Relaxed structures from a DFT study of I on S's site in Zn4SeS3 (P-43m)

They can include metastable forms and reference structures, such as a clean host or a free molecule. Learned potentials proposed many of the starting structures, and made any amorphous part.

A periodic cell (IS17Se6Zn24, charge +1), relaxed in r2SCAN:
48
Lattice="-5.4591 -5.4591 5.4591 -5.4591 5.4591 5.4591 -5.4591 0 -10.9182" pbc="T T T"
Zn -7.102 1.186 -6.64
S -8.152 -2.709 -5.48
Se -5.444 -0.023 -5.418
S -8.244 2.75 -5.423
Zn -9.29 -4.268 -4.256
Zn -6.84 -1.417 -4.015
Zn -9.556 1.418 -4.015
I -10.922 -2.718 -2.718
S -5.456 -2.715 -2.696
S -2.739 -0.003 -2.72
S -8.146 0.053 -2.735
S -10.928 2.752 -2.721
Zn -6.839 -4.049 -1.386
Zn -4.062 -1.38 -1.377
Zn -12.3 1.415 -1.426
Zn -6.834 1.445 -1.375
Zn -9.519 4.053 -1.394
Zn -9.281 -1.169 -1.168
Se -10.936 0.048 0.044
Se -5.472 0.007 0.012
S -8.196 2.741 0.007
S -8.148 -2.735 0.052
Zn -9.513 -4.052 1.428
Zn -12.291 -1.434 1.41
Zn -6.849 -1.368 1.445
Zn -1.415 -1.406 1.411
Zn -9.516 1.444 1.434
Zn -4.096 1.412 1.407
Zn -6.877 4.077 1.398
S -10.907 -2.727 2.73
S -5.488 -2.728 2.749
S -8.197 0.024 2.74
S -2.791 -0.036 2.723
S -5.48 2.741 2.712
S -13.599 -0.036 2.756
Zn -9.547 -1.368 4.036
Zn -6.877 1.442 4.047
Zn -4.099 4.044 4.034
Zn -6.882 -4.054 4.052
Zn -4.105 -1.433 4.066
S -8.247 -2.736 5.426
Se -5.456 0.045 5.435
Se -5.488 5.438 5.439
Se -10.922 0.004 5.471
S -8.198 2.742 5.469
Zn -7.109 -1.175 6.648
Zn -9.559 1.447 6.854
S -8.248 0.05 8.209

A periodic cell (IS17Se6Zn24, charge -1), relaxed in r2SCAN:
48
Lattice="-5.4591 -5.4591 5.4591 -5.4591 5.4591 5.4591 -5.4591 0 -10.9182" pbc="T T T"
Zn -7.088 1.057 -6.584
S -8.197 -2.678 -5.751
S -8.253 2.701 -5.477
Se -10.798 -5.338 -5.362
Se -5.562 -0.192 -5.269
Zn -4.098 1.321 -4.07
Zn -12.216 4.12 -4.098
Zn -9.544 1.424 -4.023
Zn -8.711 -3.711 -3.707
Zn -7.122 -1.81 -3.649
I -11.039 -2.708 -2.67
S -2.655 0.046 -2.735
S -8.199 0.09 -2.667
S -10.957 2.692 -2.734
Zn -7.132 -3.717 -1.781
Zn -12.38 1.364 -1.505
Zn -6.818 1.466 -1.391
Zn -3.882 -1.32 -1.329
Zn -9.618 3.954 -1.295
Zn -9.38 -1.129 -1.12
Se -5.448 0.005 -0.007
S -8.154 2.703 0.046
S -8.237 -2.716 0.073
Se -11.029 0.085 0.102
Zn -6.817 4.136 1.336
Zn -12.347 -1.514 1.421
Zn -6.852 -1.404 1.387
Zn -4.096 1.449 1.386
Zn -9.46 1.406 1.451
S -10.876 -2.753 2.708
S -5.501 -2.757 2.657
S -8.149 -0.022 2.737
S -2.778 -0.005 2.654
S -5.479 2.769 2.706
S -13.685 -0.308 2.806
S -10.605 2.775 2.844
Zn -4.131 -1.424 3.911
Zn -9.601 -1.325 4.039
Zn -6.856 1.433 4.034
Zn -6.777 -4.096 4.091
Zn -4.159 4.104 4.092
Se -11.032 0.115 5.318
S -8.264 -2.74 5.36
Se -5.436 0.011 5.407
S -8.103 2.74 5.506
Zn -7.126 -1.201 6.588
Zn -9.591 1.403 6.745
S -8.301 0 8.123

A periodic cell (IS17Se6Zn24, atomic moments summing to 0.5 μB), relaxed in r2SCAN:
48
Lattice="-5.4591 -5.4591 5.4591 -5.4591 5.4591 5.4591 -5.4591 0 -10.9182" pbc="T T T"
Zn -6.878 -1.415 -9.497
Zn -7.065 1.198 -6.677
S -8.151 -2.6 -5.481
Se -5.431 -0.008 -5.424
S -8.233 2.714 -5.432
Zn -6.839 -1.371 -4.018
Zn -9.552 1.417 -4.017
I -10.867 -2.778 -2.783
S -5.466 -2.718 -2.701
S -2.754 0.008 -2.72
S -8.148 0.069 -2.718
S -10.945 2.728 -2.703
Zn -6.841 -4.047 -1.367
Zn -4.076 -1.378 -1.379
Zn -12.356 1.396 -1.363
Zn -6.837 1.472 -1.384
Zn -9.533 4.035 -1.382
Zn -9.311 -1.223 -1.221
Se -10.888 0.03 0.026
Se -5.48 0.021 0.001
Se -0.097 -0.013 -0.007
S -8.193 2.739 0.032
S -8.142 -2.725 0.062
Zn -14.259 0.722 0.721
Zn -9.52 -4.04 1.421
Zn -12.349 -1.365 1.381
Zn -6.847 -1.357 1.441
Zn -9.514 1.424 1.433
Zn -4.101 1.425 1.394
Zn -6.877 4.078 1.42
S -10.924 -2.705 2.701
S -2.8 -0.018 2.705
S -5.468 2.75 2.729
S -5.486 -2.714 2.752
S -13.609 -0.042 2.847
S -8.19 0.027 2.754
Zn -9.564 -1.369 4.027
Zn -6.888 -4.048 4.056
Zn -4.106 -1.388 4.073
Zn -6.878 1.458 4.06
S -8.258 -2.72 5.415
Se -5.477 0.058 5.446
Se -10.923 0.002 5.484
S -8.222 2.743 5.474
Zn -7.067 -1.221 6.687
Zn -9.562 1.435 6.866
S -8.241 0.038 8.182
Zn -9.547 -1.368 9.548

A periodic cell (IS35Se12Zn48, charge +1), relaxed in r2SCAN:
96
Lattice="5.4591 10.9182 5.4591 5.4591 5.4591 -10.9182 -5.4591 10.9182 -5.4591" pbc="T T T"
Zn 1.389 14.958 -12.334
Se -0.005 10.924 -10.918
S 2.726 13.651 -10.927
Se 0.016 16.344 -10.882
S 2.779 19.091 -10.873
Se 5.463 21.843 -10.912
Zn 3.811 9.734 -9.75
Zn 6.858 12.336 -9.504
Zn 1.372 12.357 -9.534
Zn -1.413 14.951 -9.492
Zn 4.054 14.98 -9.53
Zn 1.403 17.78 -9.49
Zn 4.095 20.445 -9.48
I 5.461 8.185 -8.192
S 2.686 10.96 -8.178
S 0.012 13.662 -8.181
S 5.458 13.658 -8.195
S 2.738 16.373 -8.191
S 0.001 19.095 -8.173
S 5.462 19.088 -8.183
S 2.73 21.84 -8.186
S 5.453 24.561 -8.191
Zn 1.376 9.507 -6.872
Zn -1.371 12.301 -6.905
Zn 4.072 12.338 -6.87
Zn 1.417 14.983 -6.854
Zn 6.859 14.978 -6.861
Zn 4.059 17.771 -6.852
Zn 1.398 20.441 -6.859
Zn 6.824 20.453 -6.891
Zn 4.049 23.237 -6.852
Zn 3.815 6.624 -6.645
Zn 7.106 9.738 -6.637
Se 0.001 10.916 -5.463
S 2.729 13.636 -5.463
S 8.185 13.643 -5.463
S -2.676 13.66 -5.502
Se 0.017 16.375 -5.457
Se 5.45 16.359 -5.465
S 2.731 19.107 -5.469
S 8.136 19.083 -5.503
S 2.683 8.195 -5.42
Se 5.444 10.947 -5.427
Zn -3.804 12.09 -4.279
Zn -1.373 9.475 -4.082
Zn 1.414 12.302 -4.057
Zn -1.356 14.972 -4.056
Zn 4.045 14.968 -4.067
Zn 9.516 14.952 -4.065
Zn 1.419 17.774 -4.063
Zn 6.817 17.768 -4.06
Zn 4.053 20.431 -4.075
Zn 1.367 6.842 -4.021
Zn 4.07 9.495 -4.036
Zn 6.859 12.339 -4.029
S 0.013 19.108 -2.758
S 2.725 5.449 -2.722
S 0.002 8.192 -2.715
S -2.671 10.874 -2.71
S 2.732 10.899 -2.729
S 0.018 13.641 -2.73
S 5.43 13.639 -2.723
S 8.131 16.323 -2.747
S -2.675 16.416 -2.745
S 2.725 16.366 -2.733
S 5.445 19.101 -2.732
S 2.732 21.827 -2.737
Zn 1.386 4.041 -1.419
Zn 4.061 6.84 -1.387
Zn -1.416 6.874 -1.423
Zn 1.405 9.516 -1.388
Zn -1.36 12.321 -1.392
Zn 4.042 12.302 -1.394
Zn 6.815 14.933 -1.378
Zn 1.399 14.982 -1.393
Zn -1.356 17.814 -1.398
Zn 4.046 17.76 -1.406
Zn 1.405 20.412 -1.431
Se 0.016 5.491 -0.03
S 2.73 8.177 0.001
Se 0.01 10.914 0.011
Se 5.457 10.916 -0.002
S 2.72 13.641 -0.001
S 8.183 13.641 0.009
Se 5.449 16.376 0.007
S 2.725 19.099 -0.01
Zn 4.057 9.514 1.384
Zn 1.411 12.313 1.408
Zn 6.859 12.306 1.402
Zn 4.044 14.969 1.388
Zn 1.408 17.776 1.405
S 2.732 10.906 2.727
S 5.452 13.643 2.72
S 2.731 16.375 2.726
Zn 4.058 12.317 4.03
Se 5.447 10.887 5.425

A periodic cell (IS17Se6Zn24, charge +1), relaxed in HSE06:
48
Lattice="-5.4591 -5.4591 5.4591 -5.4591 5.4591 5.4591 -5.4591 0 -10.9182" pbc="T T T"
Zn -7.102 1.186 -6.64
S -8.152 -2.709 -5.48
Se -5.444 -0.023 -5.418
S -8.244 2.75 -5.423
Zn -9.29 -4.268 -4.256
Zn -6.84 -1.417 -4.015
Zn -9.556 1.418 -4.015
I -10.922 -2.718 -2.718
S -5.456 -2.715 -2.696
S -2.739 -0.003 -2.72
S -8.146 0.053 -2.735
S -10.928 2.752 -2.721
Zn -6.839 -4.049 -1.386
Zn -4.062 -1.38 -1.377
Zn -12.3 1.415 -1.426
Zn -6.834 1.445 -1.375
Zn -9.519 4.053 -1.394
Zn -9.281 -1.169 -1.168
Se -10.936 0.048 0.044
Se -5.472 0.007 0.012
S -8.196 2.741 0.007
S -8.148 -2.735 0.052
Zn -9.513 -4.052 1.428
Zn -12.291 -1.434 1.41
Zn -6.849 -1.368 1.445
Zn -1.415 -1.406 1.411
Zn -9.516 1.444 1.434
Zn -4.096 1.412 1.407
Zn -6.877 4.077 1.398
S -10.907 -2.727 2.73
S -5.488 -2.728 2.749
S -8.197 0.024 2.74
S -2.791 -0.036 2.723
S -5.48 2.741 2.712
S -13.599 -0.036 2.756
Zn -9.547 -1.368 4.036
Zn -6.877 1.442 4.047
Zn -4.099 4.044 4.034
Zn -6.882 -4.054 4.052
Zn -4.105 -1.433 4.066
S -8.247 -2.736 5.426
Se -5.456 0.045 5.435
Se -5.488 5.438 5.439
Se -10.922 0.004 5.471
S -8.198 2.742 5.469
Zn -7.109 -1.175 6.648
Zn -9.559 1.447 6.854
S -8.248 0.05 8.209

A periodic cell (IS17Se6Zn24, net moment 1 μB), relaxed in HSE06 with forces of up to 0.13 eV/Å left:
48
Lattice="-5.4591 -5.4591 5.4591 -5.4591 5.4591 5.4591 -5.4591 0 -10.9182" pbc="T T T"
Zn -7.061 1.213 -6.681
S -8.159 -2.598 -5.486
Se -5.433 -0.005 -5.422
S -8.25 2.72 -5.428
Zn -6.84 -1.38 -4.018
Zn -9.56 1.409 -4.015
I -10.853 -2.821 -2.82
S -5.463 -2.716 -2.693
S -2.756 0.005 -2.735
S -8.147 0.063 -2.719
S -10.944 2.728 -2.704
Zn -6.847 -4.052 -1.375
Zn -4.069 -1.375 -1.38
Zn -12.349 1.398 -1.359
Zn -6.835 1.467 -1.382
Zn -9.54 4.032 -1.377
Zn -9.32 -1.237 -1.232
Se -10.886 0.038 0.034
Se -5.477 0.019 0.007
Se -0.102 0.003 0.015
S -8.188 2.742 0.03
S -8.136 -2.725 0.058
Zn -14.258 0.727 0.724
Zn -9.523 -4.031 1.419
Zn -12.347 -1.369 1.378
Zn -6.848 -1.358 1.45
Zn -1.425 -1.421 1.424
Zn -9.51 1.435 1.438
Zn -4.097 1.429 1.4
Zn -6.868 4.08 1.413
S -10.925 -2.7 2.709
S -2.79 -0.011 2.701
S -5.464 2.759 2.73
S -5.487 -2.719 2.757
S -13.618 -0.05 2.843
S -8.195 0.028 2.758
Zn -9.564 -1.367 4.036
Zn -6.896 -4.053 4.052
Zn -4.108 -1.38 4.065
Zn -6.872 1.458 4.053
S -8.252 -2.724 5.419
Se -5.484 0.054 5.447
Se -10.925 0.01 5.481
S -8.219 2.737 5.467
Zn -7.061 -1.23 6.697
Zn -9.561 1.436 6.864
S -8.238 0.044 8.185
Zn -9.553 -1.354 9.553

A periodic cell (IS17Se6Zn24, charge -1), relaxed in HSE06 with forces of up to 0.11 eV/Å left:
48
Lattice="-5.4591 -5.4591 5.4591 -5.4591 5.4591 5.4591 -5.4591 0 -10.9182" pbc="T T T"
Zn -7.08 1.049 -6.58
S -8.19 -2.672 -5.75
S -8.256 2.695 -5.487
Se -10.766 -5.303 -5.323
Se -5.581 -0.212 -5.247
Zn -4.098 1.307 -4.084
Zn -12.206 4.131 -4.109
Zn -9.552 1.427 -4.026
Zn -8.722 -3.718 -3.715
Zn -7.116 -1.807 -3.65
S -5.422 2.694 -2.764
I -11.047 -2.727 -2.676
S -2.651 0.049 -2.74
S -8.194 0.093 -2.683
S -10.961 2.704 -2.736
Zn -7.131 -3.722 -1.775
Zn -12.372 1.361 -1.504
Zn -6.821 1.461 -1.39
Zn -3.873 -1.32 -1.327
Zn -9.631 3.961 -1.285
Zn -9.389 -1.135 -1.143
Se -5.439 0.002 -0.007
S -8.158 2.711 0.043
S -8.245 -2.714 0.069
Se -11.027 0.083 0.105
Zn -6.814 4.142 1.327
Zn -12.354 -1.513 1.413
Zn -6.861 -1.4 1.387
Zn -4.085 1.45 1.386
Zn -9.457 1.406 1.451
S -5.508 -2.758 2.661
S -2.763 -0.005 2.65
S -5.47 2.777 2.701
S -13.691 -0.307 2.808
S -8.153 -0.022 2.752
S -10.605 2.775 2.847
Zn -4.132 -1.415 3.909
Zn -9.61 -1.335 4.037
Zn -6.857 1.448 4.031
Zn -6.764 -4.11 4.104
Zn -4.168 4.116 4.109
Se -11.046 0.127 5.296
S -8.251 -2.742 5.358
Se -5.439 0.02 5.401
S -8.111 2.733 5.523
Zn -7.115 -1.205 6.594
Zn -9.601 1.388 6.751
S -8.298 -0.009 8.133

A periodic cell (IS17Se6Zn24, charge +1), relaxed in DD-RSH-CAM:
48
Lattice="-5.4591 -5.4591 5.4591 -5.4591 5.4591 5.4591 -5.4591 0 -10.9182" pbc="T T T"
Zn -7.097 1.189 -6.638
S -8.15 -2.695 -5.475
Se -5.442 -0.018 -5.428
S -8.241 2.764 -5.425
Zn -9.298 -4.267 -4.26
Zn -6.827 -1.412 -4.015
Zn -9.556 1.423 -4.019
I -10.929 -2.717 -2.72
S -5.456 -2.721 -2.684
S -2.737 -0.001 -2.72
S -8.15 0.05 -2.743
S -10.925 2.761 -2.721
Zn -6.839 -4.057 -1.381
Zn -4.061 -1.376 -1.374
Zn -12.296 1.423 -1.421
Zn -6.833 1.441 -1.379
Zn -9.519 4.055 -1.388
Zn -9.287 -1.172 -1.169
Se -10.947 0.042 0.037
Se -5.477 0.004 0.007
Se -0.034 -0.018 -0.012
S -8.195 2.736 0.008
S -8.149 -2.74 0.05
Zn -9.514 -4.059 1.423
Zn -12.287 -1.432 1.414
Zn -6.849 -1.368 1.444
Zn -1.416 -1.404 1.408
Zn -9.526 1.438 1.43
Zn -4.099 1.405 1.401
Zn -6.875 4.082 1.393
S -10.902 -2.731 2.729
S -5.49 -2.731 2.748
S -8.199 0.027 2.739
S -2.788 -0.032 2.721
S -5.481 2.739 2.708
S -13.607 -0.033 2.755
Zn -9.547 -1.368 4.038
Zn -4.106 4.047 4.035
Zn -6.878 -4.059 4.055
Zn -4.106 -1.431 4.065
Zn -6.871 1.437 4.05
S -8.244 -2.742 5.427
Se -5.448 0.042 5.441
Se -10.918 0.007 5.471
S -8.2 2.737 5.47
Zn -7.105 -1.174 6.648
Zn -9.56 1.44 6.857
S -8.241 0.05 8.221

A periodic cell (IS17Se6Zn24, net moment 1 μB), relaxed in DD-RSH-CAM:
48
Lattice="-5.4591 -5.4591 5.4591 -5.4591 5.4591 5.4591 -5.4591 0 -10.9182" pbc="T T T"
Zn -6.884 -1.423 -9.488
Zn -7.056 1.214 -6.69
S -8.157 -2.596 -5.481
Se -5.433 -0.004 -5.424
S -8.24 2.722 -5.432
Zn -6.838 -1.375 -4.015
Zn -9.557 1.41 -4.02
I -10.839 -2.815 -2.812
S -5.462 -2.719 -2.699
S -2.755 0.005 -2.729
S -8.15 0.066 -2.722
S -10.944 2.724 -2.702
Zn -6.846 -4.051 -1.375
Zn -15.008 -1.351 -1.359
Zn -4.072 -1.375 -1.379
Zn -12.348 1.395 -1.358
Zn -6.837 1.466 -1.382
Zn -9.542 4.031 -1.375
Zn -9.321 -1.243 -1.239
Se -10.888 0.027 0.026
Se -5.477 0.022 0.008
Se -0.112 0 0.011
S -8.189 2.739 0.03
S -8.14 -2.729 0.059
Zn -14.277 0.738 0.733
Zn -9.523 -4.035 1.42
Zn -12.347 -1.368 1.38
Zn -6.848 -1.358 1.445
Zn -9.511 1.427 1.433
Zn -4.097 1.432 1.402
Zn -6.869 4.082 1.413
S -10.927 -2.702 2.707
S -2.799 -0.015 2.7
S -5.462 2.765 2.734
S -5.485 -2.72 2.753
S -13.622 -0.043 2.844
S -8.189 0.029 2.757
Zn -9.566 -1.363 4.032
Zn -6.897 -4.049 4.05
Zn -4.112 -1.381 4.069
Zn -6.871 1.461 4.056
S -8.259 -2.722 5.415
Se -5.484 0.054 5.449
Se -10.923 0.01 5.482
S -8.218 2.743 5.468
Zn -7.053 -1.242 6.7
Zn -9.555 1.434 6.864
S -8.233 0.039 8.186

A periodic cell (IS17Se6Zn24, charge -1), relaxed in DD-RSH-CAM:
48
Lattice="-5.4591 -5.4591 5.4591 -5.4591 5.4591 5.4591 -5.4591 0 -10.9182" pbc="T T T"
Zn -7.084 1.04 -6.575
S -8.186 -2.648 -5.755
S -8.255 2.701 -5.492
Se -10.747 -5.297 -5.319
Se -5.577 -0.217 -5.233
Zn -4.084 1.294 -4.066
Zn -12.194 4.143 -4.089
Zn -9.549 1.433 -4.027
Zn -8.758 -3.759 -3.753
Zn -7.104 -1.804 -3.671
I -11.059 -2.713 -2.652
S -2.628 0.046 -2.715
S -8.198 0.092 -2.692
S -10.963 2.695 -2.73
Zn -7.119 -3.754 -1.77
Zn -12.382 1.357 -1.503
Zn -6.824 1.458 -1.4
Zn -3.875 -1.312 -1.312
Zn -9.636 3.938 -1.266
Zn -9.388 -1.154 -1.162
Se -5.45 0.01 0.003
S -8.252 -2.733 0.067
Se -11.029 0.081 0.094
S -8.152 2.692 0.052
Zn -6.821 4.146 1.318
Zn -12.353 -1.512 1.411
Zn -6.871 -1.41 1.379
Zn -4.096 1.466 1.393
Zn -9.467 1.399 1.455
S -2.774 0.005 2.641
S -10.877 -2.765 2.692
S -5.507 -2.76 2.652
S -8.144 -0.022 2.745
S -5.479 2.799 2.711
S -13.696 -0.324 2.825
S -10.603 2.778 2.856
Zn -4.14 -1.405 3.899
Zn -9.612 -1.329 4.021
Zn -6.857 1.45 4.028
Zn -6.754 -4.089 4.12
Zn -4.151 4.122 4.107
Se -11.046 0.133 5.287
S -8.269 -2.736 5.354
Se -5.433 0.022 5.403
S -8.085 2.75 5.525
Zn -7.109 -1.21 6.593
Zn -9.596 1.405 6.735
S -8.306 -0.001 8.118
